First-principles data

crystal, case, theory, remark, result
a shorted capacitor of polar (Pca21) HfO2 (111) between Ru(0001) electrodes, "6 cation planes thick, hcp Ru strained to fit the film, abrupt single-domain model, polarization counted from cubic fluorite, with 1/2 O removed and 1/2 N added for each outermost cation at its top interface, polarized toward the top interface, planes counted from the interface that the polarization points away from", r²SCAN+rVV10, not checked against measurements, cation–anion polar displacement along the film normal in cation plane 1 0.14 Å; cation–anion polar displacement along the film normal in cation plane 2 0.17 Å; cation–anion polar displacement along the film normal in cation plane 3 0.16 Å; cation–anion polar displacement along the film normal in cation plane 4 0.16 Å; cation–anion polar displacement along the film normal in cation plane 5 0.16 Å
Ge–Ge bond scission in the Ge model cluster GeH2(GeH3)–GeH3 by F⁻(aq), "1 M etchant, +2 explicit H2O, direct reaction, no adduct formed", LC-ωPBE-D3(BJ)/SMD//B3LYP-D4, this method missed its lab check; ωB97M-V's barriers for Ge and SiGe are far above those from measured etch rates, "effective activation Gibbs energy at 25 °C (maximum rise above the lowest preceding minimum, reactants included) 155.8 kJ mol⁻¹; lg(k/s⁻¹) per bond from Eyring theory at 25 °C and c(etchant) = 1 mol/L -14.5"
InP, "pair made of a Si atom occupying an In lattice site and a P monovacancy (Si_In–V_P), energetically preferred configuration in each charge state", r2SCAN, the pair may not be bound, "min eig(P_ij), elastic dipole tensor, q = +2, E_F − E_VBM = 0 (positive for expansion) -2.9 eV; intermediate principal value of the elastic dipole tensor (positive = expansive) for charge state +2, Fermi level at the VBM -2.9 eV; largest eigenvalue of the defect force-dipole tensor at charge +2, with the Fermi level at the valence band edge (positive when the defect expands the lattice) 1.3 eV"
bare NiAl(110), "ordered monolayer of the carboxylic acid C13H23F3O2 (R-COOH → RCOO* + ½ H2, R = 12,12,12-trifluorododecyl), 4.33 molecules per nm², 1 per cell", rev-vdW-DF2, not checked against measurements, SAM formation energy per molecule vs the unfunctionalized surface and gas-phase precursor (negative if exothermic) -2.51 eV; monolayer formation energy per unit area from the uncoated surface and the gas (negative if favourable) -10.9 eV/nm²; bare-surface work function Φ_0 4.95 eV
"Ga:MgZnO2 (Pmc2₁) at [Ga] = 6.6×10²⁰ cm⁻³, i.e. 3.12% of the Zn sites", "ordered alloy, neutral dopants in a periodic supercell, undoped r2SCAN lattice parameters, without SOC", LAK on r²SCAN geometries, the same calculation in HSE06 missed its lab check, "Fermi energy referenced to the VBM 3.537 eV; upward shift of the absorption onset energy 0.689 eV; m*_e,opt 0.440 m_e; bare plasma frequency ω_p 1.44 eV"
a-GaZnO (Ga:Zn = 1:2), "O atom (bonded to 1 Ga and 2 Zn at 1.88 to 1.94 Å), pristine structure from quench run 7", r²SCAN with semicore states, "such values missed their lab check; a learned potential made the glass; the sign means little, as η is near 1", ¹⁷O C_Q -3.18 MHz
α-quartz SiO2(10-10) with a vicinal silanol density of 7.6 nm⁻², "etch step (*O)3Si(OH) + HF(g) → (*O)2SiF(OH) + *OH (HF breaking the Si-O back bond, with a neighbouring group of the surface as the proton's relay), periodic slab with a lateral area of 1.31 nm²", HSE06-D3(BJ)//r²SCAN+rVV10 with a ωB97M-V cluster correction, r2SCAN+rVV10 missed its lab check on barriers, activation energy from the adsorbed state 2.25 eV; ΔE_TS vs. isolated reactants 1.63 eV; reverse barrier 1.72 eV
"hydroxylated m-ZrO2(-111) with 2.3 terminal OH, 2.3 bridging OH and 2.3 H2O per nm²", "C atom (in C2H6Ga; bonded to 3 H and Ga; one of 2 alike) of the adsorbed product of the step O-H* + GaMe3 → O-GaMe2* + CH4, adsorption density 0.75 nm⁻²", r²SCAN ΔSCF on r²SCAN+rVV10 geometries, not checked against measurements; the product may have lower forms, shift in carbon 1s binding energy from that of carbon bonded to 3 H and Ga in trimethylgallium vapour -1.32 eV; ΔE_IS(C 1s) vs. C bonded to 3 H and Ga in gaseous GaMe3 -0.30 eV; relaxation part of the C 1s core-level binding-energy shift relative to C with 3 H and Ga neighbors in isolated gas-phase GaMe3 -1.02 eV
SiBr2Cl2 adsorbate on the Si-terminated (021) surface of ZrSi2 (axis setting c < a < b), -, optB88-vdW//rev-vdW-DF2, the same calculation in rev-vdW-DF2 missed its lab check, "chemisorption or physisorption energy (negative if bound) -0.56 eV; E_f (vs. HCl(g), SiH4(g), HBr(g), H2(g)) -3.73 eV"
H2O2-induced Ge–Ge bond oxidation in a Ge(OH)F2-GeH3 cluster modeling elemental Ge under aqueous conditions, "3 more waters included explicitly, 1 mol dm⁻³ etchant, oxidation proceeds stepwise", ωB97M-V/SMD//B3LYP-D4, "this method missed its lab check; the change with temperature is unreliable; B3LYP-D4 and ωB97M-V disagree, so the saddle may be misplaced; a lower path may exist; ωB97M-V's barriers for Ge and SiGe are far above those from measured etch rates", "effective activation Gibbs energy at 80 °C (maximum rise above the lowest preceding minimum, reactants included) 121.0 kJ mol⁻¹; lg(k/s⁻¹) per bond from Eyring theory at 80 °C and c(etchant) = 1 mol/L -5.0"
vapor-phase protolysis VOCl3 + (CH3)2NNH2 -> VO(CH3N(CH3)NH)Cl2 + HCl, -, ωB97X-D3(BJ), -, "bond length r(V–Cl) (reactant 1, reacting bond) 2.12 Å; Mayer bond index for the V-Cl bond that reacts in the first reactant 1.12; V Hirshfeld charge (first reactant) 0.45 e; R_H–N (reacting bond in reactant 2) 1.01 Å; H–N Mayer bond order in the second reactant (reacting bond) 0.99"
clean m-HfO2(001), "surface O atom (bonded to Hf, and to W of the adsorbate; 1.1 Å above the adsorbate-free surface's top heavy atom) beside intact adsorbed WF6, adsorption density 0.95 nm⁻²", PBEsol ΔSCF on r²SCAN+rVV10 geometries, "its lab check passed, but had no case like this; the surface is metastable, as it has a lower form; at best metastable, as a reacted form is lower; a bond of the surface opens; less sure, as electrons probably drifted into a level that the hole pulls down", "O 1s core ionization energy (relative to the vacuum level of the surface with no adsorbate, calibrated using one experimental peak) 537.97 eV; O 1s binding energy shift relative to the substrate peak 1.79 eV"
"rupture of the Zr–N linkage of Zr(OH)3-NH2, a molecular model of the oxidised zirconium nitride surface, by the F⁻ anion in aqueous medium", "3 added explicit waters, c(etchant) = 1 mol/L, via initial addition of the new group to the metal", ωB97M-V/SMD//B3LYP-D4, "this method missed its lab check; the metal has fewer neighbors than in many solids, so may react far more easily than its film; the metal may hold too few waters; ωB97M-V's barriers on metals are below measured ones", contribution of the gas-phase electronic energy to Δ‡G at T = 25 °C -12.5 kJ mol⁻¹; implicit solvation contribution to the free energy barrier at 25 °C 44.6 kJ mol⁻¹; ZPE correction to the activation free energy at 25 °C 2.7 kJ mol⁻¹; thermal enthalpy term in the activation free energy at 25 °C -3.4 kJ mol⁻¹; −TΔ‡S (25 °C) 7.0 kJ mol⁻¹
HI(a) → H(a) + I(a) on the Ir(111) surface predosed with chlorine to a coverage of 7.8 atoms/nm², simulation cell of 1.03 nm² in the surface plane, harmonic transition-state theory on optB88-vdW//rev-vdW-DF2, "the same calculation in rev-vdW-DF2 missed its lab check on clean surfaces' barriers; the layer rearranges into a higher form than its reference, and a lower one may exist; the search may have missed a lower arrangement of the layer", "log10 k_f(200 °C) in s⁻¹ 10.9; log10 k_f(300 °C) in s⁻¹ 11.2; log10 k_f(400 °C) in s⁻¹ 11.5; log10 k_b (s⁻¹ per site, unit coverages) at 300 °C 5.1"
gas-phase reaction Hf(MeCp)2(CH3)2 + cyclo[CH2SiH2CH2SiH2] → Hf(CH2SiH2CH2SiH2(cyclo[CHCHCHCHC(CH3)]))(MeCp)(CH3)2, second reactant: a molecular model of a carbosilane ring of two Si; surface modeled: a low-k organosilicate, ωB97M-V//ωB97X-D3(BJ), "not checked against measurements; another of the model's groups binds in the highest saddle, which may lie too low; part of the path wasn't followed, so the barrier may be higher", activation enthalpy at 298 K relative to the separated reactants on the singlet surface 211.9 kJ mol⁻¹
alpha-Al2O3, "pair made of a Cl atom occupying an O lattice site and an Y atom occupying an Al lattice site (Cl_O–Y_Al), charge 0, spin 1/2, about C1 symmetry, nucleus: Al with 5 O at 1.78 to 2.03 Å and 1 Cl at 2.12 Å, 4.15 Å from the atom with the most spin", HSE06, this charge is never the stable one; the isotropic part lacks core polarization, ²⁷Al principal hyperfine constant A_ii (smallest in magnitude) 162 MHz; intermediate-magnitude principal value of the ²⁷Al hyperfine tensor 162 MHz; principal ²⁷Al hyperfine coupling of largest magnitude 177 MHz